Formula & Space group & Method & Remark & Undoped Seebeck coefficient with scattering by density of states (300 K) [μV/K] & Undoped Seebeck coefficient with scattering by density of states (600 K) [μV/K] & Undoped Seebeck coefficient with scattering by density of states (900 K) [μV/K] \\
\hline
Sc₃IrC₄ & No. 71 & r2SCAN + spin-orbit coupling & The undoped crystal's own electrons and holes change the coefficient by 10 μV/K or more up to 10²¹ per cm³ at 300 K, up to 10²¹ at 600 K and up to 10²¹ at 900 K, and the second set's often at heavier doping and lower temperature too. Those values hang on the overlap, and on giving electrons and holes the same relaxation time. r2SCAN can close a real gap & 18 & 28 & 32 \\